First-principles data

amorphous InGaZnO4, H atom (of a hydroxyl; nearest O at 0.982 and 1.93 Å; its O has Ga at 1.86 Å (which has 5 O), In at 2.14 Å (5 O)) at interstitial H (charge -1; as a hydroxyl; nearest metals Ga at 2.3 Å, In at 2.8 Å, In at 2.9 Å, In at 3.2 Å and In at 3.3 Å) by r²SCAN (remark: such values missed their lab check, which had only other elements; a learned potential made the glass; it may ionize in a larger cell; metals trap two of the electrons, and in HSE06 such forms are almost never as stable as charge +1) -> quadrupolar coupling C_Q(²H) 0.244 MHz, asymmetry η$_{Q}$ of the quadrupole coupling tensor 0.08